Task: estimate the harmonic transition-state theory on r2SCAN+rVV10//rev-vdW-DF2 result for the reaction Ru(EtCp)(dmpd)* → Ru(CH3C(CH)CHC(CH2)CH3)(EtCp)* + H* on Ru(10-15) precovered with 11.8 H per nm² (1.69 nm² cell, dmpd: 2,4-dimethylpentadienyl) (remark: the same calculation in rev-vdW-DF2 missed its lab check on clean surfaces' barriers; may be too fast, as any rise to the separated fragments isn't counted).
Answer: log₁₀ of the forward rate constant kf (s⁻¹) at 200 °C 13.0, log₁₀ of the forward rate constant kf (s⁻¹) at 300 °C 13.1, log₁₀ of the forward rate constant kf (s⁻¹) at 400 °C 13.1 and base-10 logarithm of the reaction probability per incident gas molecule at 300 °C, if not blocked by the layer 0.0